Simulation summary

## NiSnF6 (R-3), -1% uniaxial strain along [0001]
LDA results
net spin moment: 0.25 Bohr magnetons per atom